| Crystal | Space group | Theory | Electron DOS effective mass [mₑ] | Effective DOS Nc (T = 300 K) [per cm³] | Energy separation to the next conduction band [eV] | mh* [mₑ] | Density-of-states mass md* for holes [mₑ] | Valence-band effective DOS at 300 K [per cm³] |
|---|---|---|---|---|---|---|---|---|
| ScLi2IO6 | No. 146 | r²SCAN | 2.4 | 9.4e+19 | 2.31 | 4.8 | 15 | 1.4e+21 |
| Mg2Li3SbS6 | No. 12 | r²SCAN | 1.4 | 4.3e+19 | 2.95 | 1.0 | 3.3 | 1.5e+20 |